First-principles data

| Formula | System | Theory | Remark | Gibbs energy of reaction at 25 °C [kJ/mol] |
|---|---|---|---|---|
| reaction of HBr with Al(OH)2(PH2)(H2O) in water to give PH3 and AlBr(OH)2(H2O) | pure water as a continuum only, non-dissociated solutes at 1 mol/L | r2SCAN-D4/SMD//B3LYP-D4 | checked against only a few measurements | -128.1 |